{"compound": "elementary step NH3* → NH2* + H* at the Ni/Si-terminated (111) surface of NiSi", "method": "r2SCAN+rVV10//rev-vdW-DF2", "remark": "the same calculation in rev-vdW-DF2 missed its lab check", "activation energy (Ea) relative to the adsorbed reactant state [eV]": 0.78, "TS energy vs. gas-phase reactant [eV]": -0.61}